Calculated properties

| Compound | Symmetry | Method | Result |
|---|---|---|---|
| elpasolite CuNaK2F6 | - | GGA-PBEsol | magnetic moment 0.20 μB per atom |
| Ga2Ir2YMg | P-3m1 | PET-OMat-S (machine-learned potential) | shear modulus (Hill average) 44.99 GPa; Young's modulus (Hill average) 118.2 GPa; elastic constant C11 222.3 GPa; elastic constant C12 118.6 GPa; elastic constant C13 63.81 GPa; elastic constant C33 107.5 GPa |